First-principles data

When Sn3As2P [I4/mmm] is calculated with DFT-r2SCAN, the ⟨q_Bader⟩(Sn) is 0.80 e, the ⟨q_Bader⟩(As) is -0.74 e and the ⟨q_Bader⟩(P) is -0.92 e.